Computed values

- TiSi2 in Fddd, randomly placed Al atoms on Si sites, 2.9 per 100 lattice sites, or 4% of the Si sites: LDA on PBEsol geometries density of states at the Fermi level 0.41 states/(eV atom)